{"formula": "1T-rhodium ditelluride", "sg": "P3̄m1", "case": "+2.4% (0001) biaxial strain, out-of-plane dimension fixed", "xc": "PET-MAD-S 1.6 (machine-learned potential)", "elastic strain energy [meV atom⁻¹]": 7.920, "half-trace of the in-plane stress tensor (compression negative) [GPa]": 1.951}
{"formula": "trigonal SnZr₂SrBa₂O₉", "sg": "P3m1", "case": "(0001) in-plane biaxial strain of +1%", "xc": "MACE-MPA-0 (machine-learned potential)", "elastic strain energy [meV atom⁻¹]": 2.494, "half-trace of the in-plane stress tensor (compression negative) [GPa]": 2.654}